First-principles data

crystal  symmetry  functional  D(EF) [per eV per atom]
Au2PdAl  Fmmm, no. 69  r²SCAN  0.29
La2AlSi2  P4/mbm  r²SCAN  0.44
Ca5Ag2Al  I4/mcm, no. 140  r²SCAN  0.58
V3Mo3Ru  P21/m, no. 11  r²SCAN  0.53